Formula & Symmetry & System & Functional & Remark & Result \\
\hline
gas-phase reaction AlH2Cp → AlHCp + H & - & - & ωB97M(2)//PBE0-D3(BJ) & not checked against measurements & ΔrH(298 K) 334.0 kJ mol⁻¹ \\
m-HfO2(-111) with surface chlorine in both bridging (6.9 nm⁻²) and terminal (2.3 nm⁻²) positions & - & MoCl5 adsorbed, A = 1.31 nm², P = 10 Pa & transition-state theory on optB88-vdW//r2SCAN+rVV10 & not checked against measurements; includes the strain of a crowded layer & log10(equilibrium coverage) of the molecularly adsorbed species at 250 °C, as a fraction of sites and with reactions neglected -7.6 \\
PtSi & Pnma, orthorhombic & chlorine displaced off-center from the platinum lattice site & DFT-PBEsol & not checked against measurements; the crystal distorts easily, so it may depend on the cell; may depend on the cell's size & formation energy above that of the most favorable Cl site, at the Pt-rich extreme where the formation energy of a native defect falls to zero 1.41 eV; formation energy above that of the most favorable Cl site, at the Si-rich extreme where the formation energy of a native defect falls to zero 0.00 eV; formation energy above that of the most favorable Cl site, for chemical potentials at the middle of their allowed range 0.45 eV \\
NbO(OH)2-NHNbO(OH)2 + H2O2 reaction (aq, Nb–N cleavage, O–O retained, cluster model of oxidized Nb nitride surface) & - & plus 3 explicit H2O, etchant conc. 1 M, route beginning with attachment of the incoming group to the metal & ωB97M-V/SMD//B3LYP-D4 & this method missed its lab check; no saddle was found, so a constrained structure stands in for it; in ωB97M-V/SMD it lies below a neighboring minimum, so is no barrier from that side; includes the metal's uptake of water; the metal may hold too few waters; forms with a further bridge, which can be much lower, were left out & Gibbs energy ΔG of the Nb–N bond-breaking transition state TS3 at 25 °C referenced to infinitely separated reactants -40.2 kJ mol⁻¹ \\
amorphous InZnO_x (In/Zn = 1/2) & - & In atom (bonded to 6 O at 2.09 to 2.36 Å), melt-quench model no. 1, without defects & HSE06 on r2SCAN geometries & such values missed their lab check, which had only other elements; a learned potential made the glass & ¹¹⁵In quadrupolar coupling constant C_Q 281 MHz \\
regular Si-O bond near the interface of orthorhombic Hf0.5Zr0.5O2(100) on amorphous SiO2 & - & 0.6 Å into the amorphous SiO2 from interface 1, total charge 0, reaction: among the atoms of Si-O + HF, a step that breaks Hf-O, Hf-O, Si-O, Si-F and O-H and forms Hf-O, Hf-O, Si-F, Si-O and O-H & HSE06 + transition-state theory with a kT/h prefactor & one path at one site in one model; a more direct path may be much lower; may include a change elsewhere in the stack; more than one step, with one saddle converged; not checked against measurements & log10 of the ZPE-corrected forward rate constant in s⁻¹ at 125 °C -13.8; log10 of the ZPE-corrected forward rate constant in s⁻¹ at 400 °C -2.7; log10 kr (s⁻¹, ZPE-corrected, T = 125 °C) 10.6; log10 kr (s⁻¹, ZPE-corrected, T = 400 °C) 11.8 \\
N on O's site in amorphous InGaZnO4 & - & at an O site originally bonded to Ga at 1.81 Å, Zn at 2.00 Å, In at 2.10 Å, Fermi level at the conduction band minimum, against ½N2 and ½O2 & DFT-r2SCAN & a learned potential made the glass; not checked against measurements, and a related check on crystals missed; one site in one model & defect formation energy, q = +1 5.46 eV; defect formation energy, q = -1 4.29 eV \\
Zr(NMe2)4 adsorbed on amorphous SiO2 with 4.1 OH per nm² & - & undissociated, 0.69 molecules/nm² & ωB97M-V//r2SCAN+rVV10 & the same calculation in r2SCAN+rVV10 missed its lab check; one small patch, and a learned potential made the glass; the surface is metastable, as it has a lower form; at best metastable, as a reacted form is lower in r2SCAN+rVV10 & adsorption energy, negative when adsorption is favourable -1.24 eV \\